r2SCAN+rVV10+SOC predicts that an adatom of Si on free-standing monolayer InSe (remark: the same atoms are lower as another defect; such values missed their lab check) has a transition level above valence band (+1/0) of 1.11 eV, a transition level below conduction band (+1/0) of 0.93 eV, a transition level relative to the vacuum level (+1/0) of -5.13 eV, a transition level above valence band (0/-1) of 1.75 eV, a transition level below conduction band (0/-1) of 0.29 eV and a transition level relative to the vacuum level (0/-1) of -4.49 eV.